Simulation summary

Cu2SnTe3(010) deposited on Cu3TaS4(110) by r2SCAN+rVV10 with HSE06 band edges (remark: this method failed a lab check: a barrier's change between two metals on one substrate) → electron injection barrier 1.82 eV, hole injection barrier 1.02 eV
film of tetragonal ZrO2(001) on SnO2(100) by r2SCAN+rVV10 with HSE06 band edges → valence-band offset (ZrO2 minus SnO2) -0.247 eV, conduction-band offset (ZrO2 minus SnO2) 2.59 eV
Fm-3m Au(100) on P6/mmm NbAu2(11-20) by r2SCAN+rVV10 → ideal work of separation (W_sep) 3.05 J m⁻², d_min (film–substrate) 2.64 angstrom, contact potential 0.0214 eV
film of PbZrO3(001) on AlInP2(100) [zincblende (110)] by r2SCAN+rVV10 with HSE06 band edges → valence-band offset (PbZrO3 minus AlInP2) -2.21 eV, conduction-band offset (PbZrO3 minus AlInP2) -0.862 eV
Cmce Bi2TeO6(010) on Cmc21 Rb2S3(010) by r2SCAN+rVV10 with HSE06 band edges → valence-band offset (Bi2TeO6 minus Rb2S3) -1.50 eV, conduction-band offset (Bi2TeO6 minus Rb2S3) -0.925 eV
Mg(0001)/LiGa(110) junction, lattice match 3 by r2SCAN+rVV10 → ideal work of separation (W_sep) 1.14 J m⁻², d_min (film–substrate) 2.79 angstrom, contact potential -0.286 eV
MoP(10-11)/Tc(10-11) junction by r2SCAN+rVV10 → ideal work of separation (W_sep) 4.91 J m⁻², d_min (film–substrate) 2.44 angstrom, contact potential -0.603 eV
NbGa3(101)/hexagonal C(0001) junction by r2SCAN+rVV10 → ideal work of separation (W_sep) 0.369 J m⁻², d_min (film–substrate) 3.23 angstrom, contact potential -0.0530 eV
Ba4Ta2O9(0001)/CuGaS2(101) junction by r2SCAN+rVV10 → ideal work of separation (W_sep) 0.676 J m⁻², d_min (film–substrate) 1.89 angstrom, dipole potential step across the interface -2.39 eV
PtSSe/HfSSe heterobilayer by r2SCAN+rVV10 with HSE06 band edges (remark: this method failed a lab check: barrier for holes) → valence-band offset (HfSSe minus PtSSe) -0.158 eV
NiGe(011) deposited on Ag3PS4(110) by r2SCAN+rVV10 with HSE06 band edges (remark: this method failed a lab check: a barrier's change between two metals on one substrate) → electron injection barrier 1.24 eV, hole injection barrier 1.06 eV
Na2O(111)/SnO2(110) junction, lattice match 4 by r2SCAN+rVV10 → ideal work of separation (W_sep) 0.696 J m⁻², d_min (film–substrate) 2.20 angstrom, dipole potential step across the interface -2.76 eV
Pm-3m FeCo(110) on Pnnm OsP2(010) by r2SCAN+rVV10 with HSE06 band edges (remark: this method failed a lab check: a barrier's change between two metals on one substrate) → electron injection barrier 0.137 eV, hole injection barrier 1.24 eV
Ag(100) deposited on KZnF3(100) by r2SCAN+rVV10 with HSE06 band edges (remark: this method failed a lab check: a barrier's change between two metals on one substrate) → electron injection barrier 2.45 eV, hole injection barrier 3.93 eV
Sb(0001)/single-layer α-In2Se3 (tetrahedral In down) by r2SCAN+rVV10 with HSE06 band edges (remark: this method failed a lab check: a barrier's change between two contacts, against spectra) → electron injection barrier 0.205 eV, hole injection barrier 1.33 eV
tetragonal Pa-Al compound Pa3Al in I4/mmm, no. 139 by r²SCAN → total magnetic moment per atom 0.00 μ_B/atom
SrMg(100)/Ti9Se2(010) junction by r2SCAN+rVV10 → ideal work of separation (W_sep) 1.73 J m⁻², d_min (film–substrate) 2.69 angstrom, contact potential -0.557 eV
P-3m1 BaMg2As2(0001) on Fm-3m BaF2(111) by r2SCAN+rVV10 with HSE06 band edges → valence-band offset (BaMg2As2 minus BaF2) 6.30 eV, conduction-band offset (BaMg2As2 minus BaF2) -0.964 eV
I4/mcm Mo2B(101) on F-43m GaSb(110) by r2SCAN+rVV10 → d_min (film–substrate) 2.10 angstrom, dipole potential step across the interface -0.351 eV
film of Bi2OS2(001) on InSb(100), lattice match 2 by r2SCAN+rVV10 with HSE06 band edges → valence-band offset (Bi2OS2 minus InSb) -1.47 eV, conduction-band offset (Bi2OS2 minus InSb) -0.619 eV
IrSi(101)/YF3(010) junction by r2SCAN+rVV10 → d_min (film–substrate) 2.47 angstrom, dipole potential step across the interface 0.743 eV
monoclinic magnesium cadmium selenide Mg2CdSe3 in Cc, no. 9 by r²SCAN → total magnetic moment per atom 0.00 μ_B/atom
VH2(111)/TiO2(101) (I41/amd) junction by r2SCAN+rVV10 (remark: this method failed a lab check: work of separation) → ideal work of separation (W_sep) 0.633 J m⁻²
Ta on ZnSe(001) by r²SCAN → interface energy 0.678 J m⁻²
P-3m1 CaZn2As2(0001) on F-43m GaAs(111)B by r2SCAN+rVV10 with HSE06 band edges → valence-band offset (CaZn2As2 minus GaAs) 0.795 eV, conduction-band offset (CaZn2As2 minus GaAs) 0.703 eV
Hf2Ge(101)/4H SiC(11-20) junction by r2SCAN+rVV10 (remark: this method failed a lab check: work of separation) → ideal work of separation (W_sep) 3.17 J m⁻²
film of HfPdSn(110) on InGaP2(112) [zincblende (110)] by r2SCAN+rVV10 with HSE06 band edges → valence-band offset (HfPdSn minus InGaP2) 0.437 eV, conduction-band offset (HfPdSn minus InGaP2) -0.763 eV
Pm-3m NdCd(110) on P-43m Cu3VS4(110) by r2SCAN+rVV10 (remark: this method failed a lab check: work of separation) → ideal work of separation (W_sep) 1.74 J m⁻²
film of MnSe(100) on AlGaAs2(001) [zincblende (100)] by r2SCAN+rVV10 with HSE06 band edges → valence-band offset (MnSe minus AlGaAs2) -0.277 eV, conduction-band offset (MnSe minus AlGaAs2) 0.171 eV
Hf5Al3N(0001) deposited on RuGa2(001) by r2SCAN+rVV10 with HSE06 band edges (remark: this method failed a lab check: a barrier's change between two metals on one substrate) → electron injection barrier 0.820 eV, hole injection barrier -0.231 eV
film of CaMg2Sb2(0001) on BaSnO3(110) by r2SCAN+rVV10 with HSE06 band edges → valence-band offset (CaMg2Sb2 minus BaSnO3) 2.63 eV, conduction-band offset (CaMg2Sb2 minus BaSnO3) 1.22 eV
Nb3Al2C(100)/CaTe(100) junction by r2SCAN+rVV10 → d_min (film–substrate) 2.40 angstrom, dipole potential step across the interface 1.00 eV